Calculations on tetragonal HfSiSe [P4/nmm] (cell parameters taken from HfSiS) with PBEsol yield a density of states N(E) averaged over approximately E_F ± 0.2 eV of 0.158 states/eV per atom. Calculations on orthorhombic TaVN2 [Pmm2] (uniaxially strained by -3% along [100], zero transverse strain) with PBE yield a density of states N(E) averaged over approximately E_F ± 0.2 eV of 0.113 states/eV per atom, an energy relative to the unstrained structure of 24.30 meV per atom and a σ (uniaxial, tension positive) of -27.04 GPa. Calculations on monoclinic Co2SSb2O [Pm] (under biaxial strain of +1.5% in the (010) plane) with PBEsol (remark: doubtful) yield a density of states N(E) averaged over approximately E_F ± 0.2 eV of 0.273 states/eV per atom. Calculations on tetragonal Sr2TiNbO6 [P4/mmm] (under biaxial strain of -2% in the (001) plane) with RPBE (remark: doubtful: the k-mesh, or the interpolation on it, may be too coarse) yield a density of states N(E) averaged over approximately E_F ± 0.2 eV of 0.201 states/eV per atom. With WC, we obtain for orthorhombic In7Ga [Cmmm] a density of states N(E) averaged over approximately E_F ± 0.2 eV of 0.458 states/eV per atom. Calculations on cubic WRu2 [Fd-3m] with AM05 yield a density of states N(E) averaged over approximately E_F ± 0.2 eV of 1.302 states/eV per atom. With PBE, we obtain for orthorhombic Pt3Ni2Ge2Si3 [Cmmm] a density of states N(E) averaged over approximately E_F ± 0.2 eV of 0.410 states/eV per atom. With LDA, we obtain for cubic CuSe [Fm-3m] a density of states N(E) averaged over approximately E_F ± 0.2 eV of 0.501 states/eV per atom and an average v_F of 8.490 10⁵ m/s. With PBE+SOC, we obtain for W2Ag [Fmmm] (+0.75% uniaxial strain along [100]) a density of states N(E) averaged over approximately E_F ± 0.2 eV of 0.680 states/eV per atom and an average v_F of 4.787 10⁵ m/s. Calculations on cubic PtNiSi [F-43m] with PBE yield a density of states N(E) averaged over approximately E_F ± 0.2 eV of 0.604 states/eV per atom and an average v_F of 6.703 10⁵ m/s. Calculations on orthorhombic Sr2CuO3 [Immm] (under biaxial strain of -2.4% in the (001) plane) with PBE+D3 yield a density of states N(E) averaged over approximately E_F ± 0.2 eV of 0.127 states/eV per atom. With PBEsol, we obtain for tetragonal Na4ReN2S [P4/mmm] a density of states N(E) averaged over approximately E_F ± 0.2 eV of 0.181 states/eV per atom.